Q: What does ωB97M-V/SMD//B3LYP-D4 give for the second transition state in the aqueous cleavage of the Zr-O bond of Zr(OSiH3)2(OH)-OSiH3 (a cluster model of a silicate of Zr) by F⁻ (3 further explicit waters, etchant at 1 mol/L, a path on which the metal first binds the new group; at this point: 2 H transfers)?
A: The Wiberg bond order between the central Zr and the leaving O is 0.36, the central Zr atomic charge (IAO) is 1.71 e and the q_IAO(leaving O) is -0.95 e.